Calculated properties

rock salt AlN with Ca on 25% of the cation sites and Hf on 25% of the cation sites, stress-free, one quasi-random Al24Ca12Hf12N48 cell by HSE06 on r²SCAN+rVV10 geometries (remark: the same calculation in r2SCAN+rVV10 missed its lab check) => total energy difference with respect to the wurtzite phase 93.8 meV per formula unit
sphalerite-type GaN with Sc occupying 50% of the cation sublattice, unstressed, disorder represented by a single Ga$_{24}$Sc$_{24}$N$_{48}$ quasirandom cell by r²SCAN+rVV10 (remark: not checked against measurements) => total energy difference with respect to the wurtzite phase 57.9 meV per formula unit
Ca-Zr co-doped h-BN-like GaN (4.17% Ca, 4.17% Zr of cation sites), constrained to be planar, unstressed, disorder represented by a single Ga$_{44}$Ca$_{2}$Zr$_{2}$N$_{48}$ quasirandom cell by r²SCAN+rVV10 (remark: not checked against measurements) => total energy difference with respect to the wurtzite phase 410.1 meV per formula unit
layered hexagonal (held flat) GaN with Zn on 16.7% of the cation sites and Si on 16.7% of the cation sites, stress-free, one quasi-random Ga32Zn8Si8N48 cell by LDA (remark: not checked against measurements) => total energy difference with respect to the wurtzite phase 466.2 meV per formula unit
B1-phase AlN with Y occupying 16.7% of cation sites, unstressed, disorder represented by a single Al$_{40}$Y$_{8}$N$_{48}$ quasirandom cell by r²SCAN (remark: the same calculation in r2SCAN+rVV10 missed its lab check) => total energy difference with respect to the wurtzite phase 406.0 meV per formula unit
sphalerite-type AlN with Cr occupying 41.7% of the cation sublattice, unstressed, disorder represented by a single Al$_{28}$Cr$_{20}$N$_{48}$ quasirandom cell by r²SCAN+rVV10 (remark: not checked against measurements; an electronic state is unsure; a structure has almost no gap, so the k-mesh may be too coarse) => total energy difference with respect to the wurtzite phase -8.3 meV per formula unit
planar-constrained hexagonal h-Ga$_{0.75}$Sc$_{0.25}$N with 16.7% of the cations replaced by Y, unstressed, disorder represented by a single Ga$_{28}$Sc$_{12}$Y$_{8}$N$_{48}$ quasirandom cell by HSE06 on r²SCAN+rVV10 geometries (remark: not checked against measurements) => total energy difference with respect to the wurtzite phase 170.2 meV per formula unit
layered hexagonal (held flat) Al0.83Sc0.17N with In on 12.5% of the cation sites, stress-free, one quasi-random Al34Sc8In6N48 cell by GGA-PBEsol (remark: not checked against measurements) => total energy difference with respect to the wurtzite phase 159.4 meV per formula unit